DFT results

Formula & Symmetry & System & Theory & Remark & Result \\
\hline
amorphous GeSe2 & - & one CO molecule, at one cell's bottleneck, centred 2.36 Å from the nearest atom of the undisturbed glass, closest contact O to Se 3.06 Å & r²SCAN+rVV10 & a learned potential made the glass; one of the path's saddles is unconfirmed, so the barrier may be too low & diffusion jump length λ 4.8 Å; max. net displacement of a matrix atom in the diffusion jump 0.9 Å; E_m of that single hop from its higher-energy site (coarser settings) 0.29 eV; hopping barrier for that one jump from its deeper minimum, using coarser settings 0.62 eV \\
ZrO2 with the monoclinic P21/c structure and dual cation substitution by Al (6.25%) and W (3.12%) & - & 0 GPa, Zr29Al2WO64 quasirandom supercell, single configuration & GGA-PBEsol & not checked against measurements & energy relative to the polar orthorhombic Pca2_1 phase -46.5 meV per formula unit \\
3C polytype of SiC (F-43m) with titanium substituting for 3.12% of the silicon at a dopant density of 1.5×10²¹ cm⁻³ & - & neutral dopants in a periodic supercell, undoped r2SCAN lattice parameters, without SOC & TASK on r²SCAN geometries & not checked against measurements & number of itinerant carriers in the host bands per dopant 0.00 \\
ordered In0.25Al0.75P & P-43m, #215 & substitutional vanadium impurity at the aluminum site, alloy with ordered site occupancies & DD-RSH-CAM & less sure for a partly filled d or f shell; this method missed its lab check & E(-/0) - E_VBM 1.76 eV; E_CBM - E(-/0) 0.79 eV \\